[rSCAN] BeMnGeSiAs4 in I-4: density of states within about 0.2 eV of the Fermi level = 0.012 states/eV per atom, largest spin moment on one atom = 4.216 μB
[optPBE-vdW] AgYLaSr in P4mm: density of states within about 0.2 eV of the Fermi level = 1.303 states/eV per atom, mean Fermi velocity = 2.405 10⁵ m/s
[r²SCAN+SOC] LaNi2Ge2 in I4/mmm: density of states within about 0.2 eV of the Fermi level = 0.789 states/eV per atom
[MS-B86bl] Co2TaMg in P4/mmm, biaxial ε∥ = -0.8%, (001) plane: density of states within about 0.2 eV of the Fermi level = 0.504 states/eV per atom, mean Fermi velocity = 3.777 10⁵ m/s, spin polarisation near the Fermi level = 46.33 %, largest spin moment on one atom = 0.911 μB
[PBEsol] ordered Ta0.5Nb0.5W0.5Mo0.5 in I4/mmm, -1.5% (001) biaxial strain, out-of-plane dimension fixed: density of states within about 0.2 eV of the Fermi level = 0.569 states/eV per atom, energy relative to the unstrained cell = 13.99 meV/atom, mean in-plane stress, positive in tension = -9.377 GPa
[LDA] Fe5In in P-3m1: density of states within about 0.2 eV of the Fermi level = 0.731 states/eV per atom, spin polarisation near the Fermi level = -26.69 %, largest spin moment on one atom = 2.470 μB
[PBEsol] NiV in P21/m, uniaxial [010] strain of +0.8%: density of states within about 0.2 eV of the Fermi level = 1.225 states/eV per atom, mean Fermi velocity = 2.488 10⁵ m/s, energy relative to the unstrained cell = 0.764 meV/atom, uniaxial stress, positive in tension = 2.516 GPa
[WC] Ag2Pt5Pd in Immm, uniaxial [001] strain of +0.8%: density of states within about 0.2 eV of the Fermi level = 0.968 states/eV per atom
[r²SCAN+D3(BJ)] AlZn3 in R-3m: density of states within about 0.2 eV of the Fermi level = 0.272 states/eV per atom, mean Fermi velocity = 14.06 10⁵ m/s
[r2SCAN] AlSnMn in P42/mmc, in the unit cell of MnGaAl: density of states within about 0.2 eV of the Fermi level = 0.444 states/eV per atom, spin polarisation near the Fermi level = -9.16 %, largest spin moment on one atom = 2.135 μB
[HSEsol] anti-CdCl2-type Y2C: density of states within about 0.2 eV of the Fermi level = 0.497 states/eV per atom, mean Fermi velocity = 3.905 10⁵ m/s
[LDA] RuW3 in Fm-3m, in the unit cell of Nb3Ru: density of states within about 0.2 eV of the Fermi level = 1.154 states/eV per atom, mean Fermi velocity = 3.762 10⁵ m/s
[PBEsol] InRhLi2 in F-43m: density of states within about 0.2 eV of the Fermi level = 0.355 states/eV per atom, mean Fermi velocity = 7.544 10⁵ m/s, Drude plasma energy (mean over directions) = 6.110 eV, resistivity times mean free path, ρλ (mean over directions) = 10.59 10⁻¹⁶ Ω m²
[HSE06] ScTiP2 in R-3m, at 10 GPa: density of states within about 0.2 eV of the Fermi level = 0.386 states/eV per atom, mean Fermi velocity = 5.837 10⁵ m/s
[HSE06] SnAgSr in Imm2: density of states within about 0.2 eV of the Fermi level = 0.271 states/eV per atom
[PBEsol] TiNbTa in Imma: density of states within about 0.2 eV of the Fermi level = 1.349 states/eV per atom, shear modulus (Hill average) = 41.19 GPa, Young's modulus (Hill average) = 114.3 GPa, Poisson's ratio (Hill average) = 0.387, longitudinal speed of sound in a polycrystal = 4.655 km/s, transverse speed of sound in a polycrystal = 1.999 km/s
[HSE06] ordered Ta0.5Nb0.5Mo2 in P-3m1: density of states within about 0.2 eV of the Fermi level = 0.477 states/eV per atom
[PBEsol] CsZn4BiAs2 in P4/mmm: density of states within about 0.2 eV of the Fermi level = 0.157 states/eV per atom
[OFR2] RhYGe3 in I4mm: density of states within about 0.2 eV of the Fermi level = 0.292 states/eV per atom
[optB88-vdW] PtKF6 in R-3: density of states within about 0.2 eV of the Fermi level = 1.252 states/eV per atom
[HSE06] HfNbC2 in Pmmn: density of states within about 0.2 eV of the Fermi level = 0.242 states/eV per atom
[AM05] Cu7Ni in Fm-3m, in the unit cell of PdCu7: density of states within about 0.2 eV of the Fermi level = 0.335 states/eV per atom, largest spin moment on one atom = 0.000 μB
[mBEEF] VTa2B4 in Immm: density of states within about 0.2 eV of the Fermi level = 0.329 states/eV per atom
[LDA] ordered TiS0.5Se0.5Te in P3m1, biaxial ε∥ = -2.4%, (0001) plane: density of states within about 0.2 eV of the Fermi level = 0.486 states/eV per atom, energy relative to the unstrained cell = 10.15 meV/atom, mean in-plane stress, positive in tension = -3.151 GPa
[r²SCAN+D3(BJ)] Ga2ZnMgSr in I-4m2, P = 4 GPa: density of states within about 0.2 eV of the Fermi level = 0.369 states/eV per atom
[HSE06] TiIrGeSi in Cmmm, on the lattice of RuIrGeSi: density of states within about 0.2 eV of the Fermi level = 0.352 states/eV per atom
[r²SCAN+D3(BJ)] NbRu2Al in Fm-3m: density of states within about 0.2 eV of the Fermi level = 0.049 states/eV per atom
[r2SCAN] CoTiGe in P63/mmc, in the unit cell of MnCoGe: density of states within about 0.2 eV of the Fermi level = 0.594 states/eV per atom, spin polarisation near the Fermi level = 15.48 %, largest spin moment on one atom = 0.711 μB
[LDA] GaRuZr in P-62m: density of states within about 0.2 eV of the Fermi level = 0.326 states/eV per atom
[PBEsol] Nb2TaWC2 in P3m1: density of states within about 0.2 eV of the Fermi level = 0.353 states/eV per atom, shear modulus (Hill average) = 133.7 GPa, Young's modulus (Hill average) = 343.3 GPa, elastic constant C11 = 480.0 GPa, elastic constant C12 = 155.3 GPa, elastic constant C13 = 156.7 GPa
[PBEsol] Pt7Co in I4/mmm: density of states within about 0.2 eV of the Fermi level = 1.399 states/eV per atom, spin polarisation near the Fermi level = -24.01 %, shear modulus (Hill average) = 93.01 GPa, Young's modulus (Hill average) = 251.0 GPa, elastic constant C11 = 370.8 GPa, elastic constant C12 = 238.7 GPa
[GFN1-xTB (tight binding)] 3R-NbS2 (remark: doubtful: it relaxed to a cell whose proportions differ from the given one's by over 8%): density of states within about 0.2 eV of the Fermi level = 1.407 states/eV per atom, mean Fermi velocity = 1.156 10⁵ m/s